crystal, case, functional, remark, Bader charge of Ru (ground state) [e], "Bader charge of Ru (with the core hole, counting its charge) [e]"
bare (0001)-oriented ruthenium surface, "surface Ru atom (bonded to 9 Ru, and to N of the adsorbate; 0.1 Å above the adsorbate-free surface's top heavy atom; one of 2 alike) beside intact adsorbed Sn(NMe2)4, 0.99 nm⁻² coverage", r2SCAN on r2SCAN+rVV10 geometries, "partly dissociated, with a bond stretched by over 18%; at best metastable, as a reacted form is lower", 0.17, -0.13